Calculated properties

Zn-site Cr in O1 Zn1 (charge +2, spin 1, about C3v symmetry, nucleus: Zn with 4 O at 1.93 to 2.13 Å, 3.27 Å from the atom with the most spin, mean of 3 alike) was studied in hybrid DFT (HSE06), where its ⁶⁷Zn electric quadrupole coupling e²qQ/h equals 27.6 MHz, its quadrupole asymmetry parameter equals 0.12, its site spin magnetisation (Voronoi-cell integration) equals 0.003 electrons, its net s-electron spin within the atom's projector augmented-wave sphere equals 0.001 electrons and its p-projected spin magnetization within the atom's PAW sphere equals 0.002 electrons.
Within r2SCAN on HSE06 geometries, In-site Sn paired with a vacant Ga site in Ga1 In1 O4 Zn1 (space group P2/m) (Ga and Zn ordered in rows, charge -1, spin 1/2, on the In site with 6 O at a mean 2.19 Å, about C1 symmetry, nucleus: Zn with 4 O at 1.95 to 2.01 Å, 1.98 Å from the atom with the most spin) (remark: the sign means little, as η is near 1) is found to have a ⁶⁷Zn electric quadrupole coupling e²qQ/h of -11.4 MHz.